## orthorhombic ordered W$_{0.5}$Mo$_{0.5}$IrCo$_2$ (Amm2, No. 38), +3.6% shear strain between [001] and [100]
DFT (PBEsol) results
D(E) averaged from about 0.2 eV below to about 0.2 eV above E$_F$: 0.793 states/eV per atom
spin polarization P close to the Fermi level: 7.43 %
largest local magnetic moment (spin contribution): 0.530 μ_B
energy difference ΔE with respect to the unstrained lattice: 6.524 meV atom⁻¹
σ$_{shear}$: 4.684 GPa

## trigonal PbSn (P3m1, No. 156)
r²SCAN+rVV10 results
D(E) averaged from about 0.2 eV below to about 0.2 eV above E$_F$: 0.415 states/eV per atom

## orthorhombic Nb$_2$Ti$_2$CN$_3$ (Cmmm, No. 65)
PW91 results
D(E) averaged from about 0.2 eV below to about 0.2 eV above E$_F$: 0.397 states/eV per atom

## tetragonal Ba$_2$ZrTe$_4$ (I4/mmm, No. 139)
DFT (PBE) results
remark: doubtful
D(E) averaged from about 0.2 eV below to about 0.2 eV above E$_F$: 0.114 states/eV per atom